DFT results

Formula	Case	Functional	Remark	Result
unfunctionalized AlN(10-10)	ordered monolayer of the amine C4H11N (R-NH2 → RNH2*, R = butyl), molecular coverage 4.32 nm⁻², 2 per periodic cell	rev-vdW-DF2	this kind of calculation missed its lab check; such changes were mostly too negative; protons moved, so the layer isn't quite the equation's product	surface-dipole contribution to the work function change on coating (vacuum-level step, no band bending) -0.40 eV
V_O near the a-La2O3/a-SiO2 interface	site in the amorphous La2O3 film, 6.1 Å off interface 1, CN = 4 (La)	HISS	one site in one model; a metastable level in HSE06; the glass itself may hold the carrier; includes a wider rearrangement of the stack; not converged with the cell's size; the same calculation in HSE06 missed its lab check	E(+1/-1) − E_V, with E_V of amorphous La2O3 4.45 eV